{"formula": "TaSi2", "sg": "P6222", "case": "randomly placed Si vacancies, 3.2 per 100 lattice sites, or 5% of the Si sites, atoms at rest, averaged over directions", "xc": "PBEsol + Kubo-Greenwood", "remark": "not checked against measurements", "ρ0 [uOhm cm]": 106, "residual resistivity per unit defect concentration [μΩ cm per % of sites]": 33}
{"formula": "graphite(0001)", "case": "one impact of a neutral 5 eV Ar atom, incident at 60° from the normal, on a line that passes 1.80 Å from C at the top and 0.95 Å from C at the top, slab at 0 K, depths below the host's highest atom, negative above it", "xc": "r²SCAN molecular dynamics", "remark": "the total energy wasn't well conserved; one trajectory, not a mean", "slab kinetic energy at 1.3 fs [eV]": 0.00, "slab kinetic energy at 15.6 fs [eV]": 0.01, "slab kinetic energy at 28.6 fs [eV]": 0.03, "slab kinetic energy at 41.6 fs [eV]": 0.09, "slab kinetic energy at 54.6 fs [eV]": 0.25, "slab kinetic energy at 57.2 fs [eV]": 0.28}
{"formula": "the aqueous cleavage of the Si-O bond of Si(OH)3-OSi(OH)F2 (a cluster model of SiO2) by acid hydrolysis with H3O⁺", "case": "3 further explicit waters, etchant at 1 mol/L, associative path", "xc": "PBE0-D3(BJ)/SMD//B3LYP-D4", "remark": "this method missed its lab check; in ωB97M-V/SMD it lies below a neighboring minimum, so is no barrier from that side; probably too high, as the hydronium must stay beside the bond", "ΔG_TS1 relative to the sum of the isolated reactants (Si–O bond making, T = 25 °C) [kJ mol⁻¹]": 66.6, "TS2 free energy referenced to the free reactants (H-transfer step, T = 25 °C) [kJ mol⁻¹]": 84.6, "G_rel of the 3rd TS (Si–O bond scission with H transfer, T = 25 °C, zero at isolated reactants) [kJ mol⁻¹]": 85.1}
{"formula": "InAuLi2", "sg": "F-43m", "case": "(110) top surface, current in that plane and perpendicular to [1-10], single crystal with fully diffuse surfaces", "xc": "r²SCAN + a Boltzmann size-effect model", "remark": "not checked against measurements; its bulk resistivity comes from a calculation that missed its lab check", "thin-film resistivity at 295 K and 5 nm thickness [uOhm cm]": 17.7, "thin-film resistivity at 295 K and 10 nm thickness [uOhm cm]": 13.5, "thin-film resistivity at 295 K and 20 nm thickness [uOhm cm]": 11.2}
{"formula": "SiH3OC(CH3)(CHC(CH3)(O))(a) → SiH2OC(CH3)(CHC(CH3)(O))(a) + H(a) on molybdenum(110)", "xc": "RPBE//rev-vdW-DF2", "remark": "not checked against measurements; a lower, chelated state may have been missed", "reaction energy with each species adsorbed separately [eV]": -0.27}
{"formula": "hydrolysis of the Ga–P bond in the GaP cluster model Ga(OH)2(H2O)-PH2 by H2O in aqueous solution", "case": "2 further explicit waters, in pure water, hydrolysis", "xc": "LC-ωPBE-D3(BJ)/SMD//B3LYP-D4", "remark": "this method missed its lab check; in ωB97M-V/SMD it lies below a neighboring minimum, so is no barrier from that side; includes the metal's uptake of water; the metal may hold too few waters", "Gibbs free energy of TS2 (Ga–P bond cleavage) relative to the separated reactants at 25 °C [kJ mol⁻¹]": 12.0}
{"formula": "reaction CH3C(O)CHCHCHC* + O* → CH2C(O)CHCHCHC* + OH* on the Rh(211) surface", "xc": "optB88-vdW//rev-vdW-DF2", "remark": "the same calculation in rev-vdW-DF2 missed its lab check; the barrier may be too low, as DFT didn't follow the whole path", "ETS − EIS, with the reactants adsorbed separately as the initial state [eV]": 1.34}
{"formula": "electron-induced heterolytic dissociation Mo(CO)(N2) → Mo(N2)⁻ + CO⁺ in the gas phase", "xc": "ωB97M-V//ωB97X-D3(BJ)", "remark": "not checked against measurements; a ground state's spin is unsure", "Eth (thermochemical, 0 K) [eV]": 14.52}
{"formula": "N_O in amorphous In-Ga-Zn-O (In:Ga:Zn = 3:1:1)", "case": "at an O site originally bonded to Zn at 2.00 Å, Zn at 2.06 Å, In at 2.12 Å, In at 2.21 Å", "xc": "r²SCAN", "remark": "a learned potential made the glass; not checked against measurements, and a related check on crystals missed; a single hole may be bound too weakly; one site in one model", "(+/0) charge transition level below the CBM [eV]": 0.45, "(0/−) charge transition level below the CBM [eV]": 0.33, "(+/0) charge transition level above the VBM [eV]": 0.61, "(0/−) charge transition level above the VBM [eV]": 0.74}
{"formula": "the reaction CHNH* → CNH* + H* on Cu(111)", "xc": "r²SCAN+rVV10//rev-vdW-DF2", "remark": "the same calculation in rev-vdW-DF2 missed its lab check", "activation barrier relative to the adsorbed reactant [eV]": 1.00}
{"formula": "pre-reactive complex for gas-phase ligand exchange between Al(CH3)2Cl and AlH(CH3)2 to form AlH(CH3)Cl and Al(CH3)3", "case": "singlet", "xc": "ωB97X-D3(BJ)", "distance between the Al and C atoms that become bonded in the reaction [angstrom]": 4.04, "bond order (Mayer) of the Al–C bond formed on going from reactants to products": 0.00}
{"formula": "LaF3(0001)", "case": "reaction La* + CH3CN(g) → La(CH3CN)* at a top La atom (originally bonded to 9 F), 1.33 nm² cell", "xc": "r²SCAN+rVV10", "remark": "not checked against measurements", "ΔE_uptake of the ligand [eV]": -0.67}
{"formula": "the gas-phase dissociation SiMe2(OH) → SiMe(OH) + CH3", "xc": "ωB97M-V//ωB97X-D3(BJ)", "remark": "not checked against measurements", "0 K bond dissociation energy [eV]": 2.10}
{"formula": "reaction IrCp(CO)2(g) + 3/2 Al(CH3)2Cl(g) → IrAl(s) + 1/2 AlCl3(g) + CpH(g) + 3/2 C2H2(g) + 2 CO(g) + 5/2 H2(g)", "xc": "CCSD(T) with measured sublimation enthalpies and rev-vdW-DF2's formation energy of the solid", "reaction enthalpy at 298 K [eV]": 3.55}
{"formula": "gas-phase dissociative electron attachment e⁻ + MoOCl(OtBu) → MoOCl + OtBu⁻", "xc": "ωB97M-V//ωB97X-D3(BJ)", "remark": "not checked against measurements", "Eth (thermochemical, 0 K) [eV]": 2.47}
{"formula": "wurtzite ZnS with Ca on 16.7% of the cation sites", "case": "stress-free, one quasi-random Zn40Ca8S48 cell", "xc": "r²SCAN+rVV10", "mean Z* of Zn normal to the c axis [e]": 1.96, "average Born effective charge of Zn, ∥ c [e]": 2.01, "mean Z* of Ca normal to the c axis [e]": 2.15, "average Born effective charge of Ca, ∥ c [e]": 2.36, "mean Z* of S normal to the c axis [e]": -1.99, "average Born effective charge of S, ∥ c [e]": -2.07}
{"formula": "β-Si3N4", "case": "V_N, 2c (on the threefold axis) N site, charge +1, no free-carrier scattering, 1e20 defects/cm³", "xc": "PBEsol (partly with r²SCAN force constants) + T-matrix and Boltzmann transport", "remark": "the same calculation in r2SCAN missed its lab check on dopants that give free carriers; the defect's scattering is probably a little low; this method makes the pure crystal's conductivity far too high; a lower structure may have been missed; this charge state may not be the stable one", "⟨τph-def⁻¹⟩ at 2 THz [ns⁻¹]": 1.0, "⟨τph-def⁻¹⟩ at 3 THz [ns⁻¹]": 7.6, "⟨τph-def⁻¹⟩ at 4 THz [ns⁻¹]": 86, "⟨τph-def⁻¹⟩ at 6 THz [ns⁻¹]": 140, "⟨τph-def⁻¹⟩ at 8 THz [ns⁻¹]": 110, "⟨τph-def⁻¹⟩ at 12 THz [ns⁻¹]": 110}
{"formula": "InGaZnO4 (amorphous, bare surface)", "case": "Cl atom (bonded to 2 Zn of the surface) of reacted Cl2 (split into Cl (on Zn) and Cl (on O and Zn)), coverage 0.86 per nm²", "xc": "HSE06 ΔSCF on r²SCAN+rVV10 geometries", "remark": "its lab check passed, but had no case like this; one small patch, and a learned potential made the glass; other products may be lower", "Cl 2p3/2 binding energy (referenced to the vacuum level of the adsorbate-free surface, calibrated to one measured line) [eV]": 205.03}
{"formula": "gas-phase complex formed between HfCl4 and Si(OH)(CH3)(OSiH3)2 before they react to yield Hf(OSi(CH3)(OSiH3)2)Cl3 and HCl", "case": "singlet; second reactant: a molecular model of a silanol beside a methyl; surface modeled: a low-k organosilicate", "xc": "ωB97X-D3(BJ)", "ΔS(298 K, 1 bar) relative to separated reactants [J/(mol K)]": -205.6, "Hf–O distance for the extra bond between the two reactants [angstrom]": 2.33, "order of the additional hafnium-oxygen bond between the two reacting species from Mayer analysis": 0.27, "total Hirshfeld charge of the reactant 1 fragment [e]": -0.29}
{"formula": "Si–N bond-breaking reaction between HF2⁻ and a cluster mimicking silicon nitride (SiF3-N(SiH3)2) under aqueous conditions", "case": "3 further explicit waters, etchant at 1 mol/L, associative path", "xc": "ωB97M-V/SMD//B3LYP-D4", "remark": "this method missed its lab check; ωB97M-V's Si-N barriers are far below those from measured etch rates", "gas-phase electronic component of the free-energy barrier at 25 °C [kJ mol⁻¹]": 63.7, "continuum solvation term of the activation Gibbs energy ΔG‡ at 25 °C [kJ mol⁻¹]": -35.2, "zero-point energy contribution to the Gibbs free energy of activation at 25 °C [kJ mol⁻¹]": -3.9, "thermal enthalpy contribution to ΔG‡ at 25 °C [kJ mol⁻¹]": -2.7, "-TΔS term in the Gibbs free energy barrier at 25 °C [kJ mol⁻¹]": 5.0}
{"formula": "thermal ALD of Mo3Si on Si-terminated Mo3Si(110) using MoOCl4, SiCl4 and H2 in sequence", "case": "doses: 10 Pa for 2 s then 100 Pa for 10 s then 100 Pa for 10 s, with 5 s purges", "xc": "a mean-field microkinetic model on optB88-vdW//rev-vdW-DF2 (worse than guessing on published processes)", "remark": "this model missed its lab check; saturation is unsure, as dense layers rebuild the surface; etching; that may be false, as this functional puts deposition too far uphill; the amount may depend on the film's assumed reach", "net Mo loading per cycle at T = 400 °C [atoms/nm²]": -4.4, "net Si loading per cycle at T = 400 °C [atoms/nm²]": -1.5}
{"formula": "Al2Au3Sr", "sg": "Pnma", "case": "r2SCAN structure, axes b < c < a", "xc": "PBEsol + Boltzmann transport with a constant relaxation time", "remark": "the same calculation in r2SCAN missed its lab check on Hall coefficients for a constant mean free path; a component's sign depends on the scattering that is assumed", "ordinary RH (B ∥ a, B → 0, 295 K) [×10⁻¹⁰ m³/C]": 0.826, "initial slope dρ_H/dB of the ordinary Hall resistivity for B ∥ b at 295 K (negative if electron-like) [×10⁻¹⁰ m³/C]": -6.80, "weak-field ordinary Hall constant at 295 K for a c-axis field (positive if hole-like) [×10⁻¹⁰ m³/C]": -3.96, "ordinary RH at 295 K (low-field limit, directional average, negative if electron-like) [×10⁻¹⁰ m³/C]": -3.31}
{"formula": "Y–Bi pair (neutral atoms, isolated)", "case": "lowest electronic state found", "xc": "scalar-relativistic r²SCAN", "ε_HOMO(R = 0.8 Å) [eV]": -3.88, "ε_HOMO(R = 0.9 Å) [eV]": -3.70, "ε_HOMO(R = 1 Å) [eV]": -3.64, "ε_HOMO(R = 1.1 Å) [eV]": -3.51, "ε_HOMO(R = 1.2 Å) [eV]": -3.26, "ε_HOMO(R = 1.3 Å) [eV]": -2.92}
{"formula": "C at the (10-12)[1-210] symmetric tilt grain boundary in hcp Ru", "case": "interstitial, 2.92 solute atoms per nm²", "xc": "r²SCAN + Landauer transport", "remark": "this method missed its lab check on pure metals' clean boundaries; may not be converged", "ΔγGB (specific resistance change from the clean GB) [fΩ m²]": 0.001, "resistance-area product [fΩ m²]": 0.545, "mean electron reflection probability [%]": 48.6, "Landauer–Büttiker conductance per unit area [×10¹⁵ S/m²]": 0.8926}